First-principles data

| compound | symmetry | system | theory | result |
|---|---|---|---|---|
| tetragonal AgAlGeS4 | No. 82 | +2% uniaxial strain along [001], other dimensions held | DFT (PBEsol) | strong-absorption onset (α = 10 μm⁻¹) 2.411 eV; reflectance at 589 nm 25.87 %; refractive index at 589 nm 3.070; extinction coefficient k at 589 nm 0.021; refractive index at 193 nm 2.188; extinction coefficient k at 193 nm 1.738 |
| cubic Cr2AuSe4 | No. 227 | spins parallel | DFT (PBEsol) | volume 20.5 Å³/atom |